First-principles data

crystal; system; theory; remark; result
amorphous SiO2 with 4.1 OH per nm²; "reaction O-H* + RuO4 → O-RuO3(OH)* at a full inhibitor layer of butylphosphonic acid (bound by BuPO3H2 + OH* → PC4H10O3* + H2O; 3.4 per nm²), 1.45 nm² cell, gas at 10 Pa"; transition-state theory on rev-vdW-DF2//r²SCAN+rVV10; "not checked against measurements; one patch of a glass that a learned potential made; the slab has a lower form; with estimated vibrations"; log10 of the rate constant of the reaction from the adsorbed state in s⁻¹ (250 °C) -7.3
amorphous Al2O3 with 7.2 OH/nm²; "reaction MoCl5 → MoCl4* + Cl* at a full inhibitor layer of methanesulfonic acid (bound by MeSO3H + OH* → CH3SO3* + H2O; 3.6 per nm²), supercell area 1.11 nm², p_gas = 10 Pa"; transition-state theory on optB88-vdW//r²SCAN+rVV10; "not checked against measurements; one patch of a glass that a learned potential made; the slab has a lower form; with estimated vibrations"; log10 of the rate constant of the reaction from the adsorbed state in s⁻¹ (400 °C) -6.8